Simulation summary

2H-SnS$_2$, valence-band holes; PBEsol on HSE06 bands with spin–orbit coupling; 300 K effective mass for conductivity in the a direction: 4.6 mₑ; c-axis conductivity mass at 300 K: 0.66 mₑ
MgGeP$_2$ [I$\bar{4}$2d], conduction-band electrons; r2SCAN with spin–orbit coupling; thermoelectric power at 900 K and a carrier density of 1e+18 cm⁻³: -676 uV/K; thermoelectric power at 900 K and a carrier density of 1e+19 cm⁻³: -478 uV/K; thermoelectric power at 900 K and a carrier density of 1e+20 cm⁻³: -285 uV/K; thermoelectric power at 900 K and a carrier density of 1e+21 cm⁻³: -132 uV/K
La$_3$AlO$_6$ [Cmc2$_1$]; DFT (r2SCAN); rms atomic displacement of lanthanum per Cartesian direction at 0 K: 0.033 Å; rms atomic displacement of aluminum per Cartesian direction at 0 K: 0.044 Å; rms atomic displacement of oxygen per Cartesian direction at 0 K: 0.059 Å
Ba$_3$Sc$_2$Ge$_4$O$_{14}$ [C2]; DFT (r2SCAN) (remark: without LO-TO splitting); top zone-centre optical mode: 830 1/cm
double perovskite Ba$_2$ScNbO$_6$ [Fm$\bar{3}$m]; DFT (r2SCAN); rms atomic displacement of barium per Cartesian direction at 0 K: 0.036 Å; rms atomic displacement of scandium per Cartesian direction at 0 K: 0.039 Å; rms atomic displacement of niobium per Cartesian direction at 0 K: 0.030 Å; rms atomic displacement of oxygen per Cartesian direction at 0 K: 0.059 Å
Tl$_2$HgGeTe$_4$ [I$\bar{4}$2m]; HSE06 with spin–orbit coupling; undoped a-axis Seebeck coefficient at 300 K: -198 uV/K; undoped a-axis Seebeck coefficient at 600 K: -132 uV/K; undoped a-axis Seebeck coefficient at 900 K: -120 uV/K; undoped thermopower at 300 K with ∇T along c: -618 uV/K; undoped thermopower at 600 K with ∇T along c: -373 uV/K; undoped thermopower at 900 K with ∇T along c: -282 uV/K
Cu2MgSiSe4 [I-42m]; r2SCAN with spin–orbit coupling; intrinsic electrical conductivity in the a direction divided by the relaxation time at 900 K: 0.0040 ×10¹⁸ per Ω m s; intrinsic c-axis conductivity per unit relaxation time (σ$_c$/τ) at T = 900 K: 0.0038 ×10¹⁸ per Ω m s
Sr$_2$Ca$_2$BiSbO [I4mm], at a temperature of 600 K; r2SCAN+rVV10; κ$_{lat}$ (a axis): 2.0 W m-1 K-1; lattice thermal conductivity along the b axis: 2.0 W m-1 K-1; lattice thermal conductivity along [001]: 0.86 W m-1 K-1
CsAgPSe$_3$ [P2$_1$/c]; r2SCAN+rVV10; rms atomic displacement of cesium per Cartesian direction at 298 K: 0.180 Å; rms atomic displacement of silver per Cartesian direction at 298 K: 0.193 Å; rms atomic displacement of phosphorus per Cartesian direction at 298 K: 0.130 Å; rms atomic displacement of selenium per Cartesian direction at 298 K: 0.160 Å
CaAuP [P63/mmc], electrons; r2SCAN with spin–orbit coupling (remark: The undoped crystal's own electrons and holes change the coefficient by 10 μV/K or more up to 10²⁰ per cm³ at 300 K, up to 10²¹ at 600 K and up to 10²¹ at 900 K, and the second set's often at heavier doping and lower temperature too. Those values hang on the overlap, and on giving electrons and holes the same relaxation time. r2SCAN can close a real gap); thermoelectric power at 300 K and a carrier density of 1e+18 cm⁻³: -3 uV/K; thermoelectric power at 300 K and a carrier density of 1e+19 cm⁻³: -5 uV/K; thermoelectric power at 300 K and a carrier density of 1e+20 cm⁻³: -25 uV/K; thermoelectric power at 300 K and a carrier density of 1e+21 cm⁻³: -63 uV/K
CaMg$_3$O$_4$ [Pmmm]; DFT (r2SCAN); centre of the most intense infrared absorption band: 230 1/cm; IR intensity of the most intense mode: 1238 km/mol; total IR intensity: 5141 km/mol; frequency of the highest polar LO mode: 701 1/cm
Sc$_2$MgGe$_2$ [P4/mbm]; DFT (r2SCAN); unscreened plasma frequency: 2.8 eV; RMS Fermi speed: 0.45 ×10⁶ m/s; logarithmic average phonon frequency ω$_{log}$: 21 meV; coupling-weighted RMS phonon energy: 24 meV; Eliashberg function moment 2∫ω α²F(ω) dω: 100 meV²; phonon energy at which the cumulative electron-phonon coupling λ(ω) reaches half its total: 23 meV